## a Si dangling bond (backed by two Si and one Ge) with Sb in place of the Si near the interface of SiO2 on Si0.5Ge0.5(001) strained to Si, 0.8 Å into the Si0.5Ge0.5 from interface 2
HISS results
remark: one site in one model; shallow levels aren't counted
defect charge q stable over the whole Si0.5Ge0.5 bandgap: 0.00 e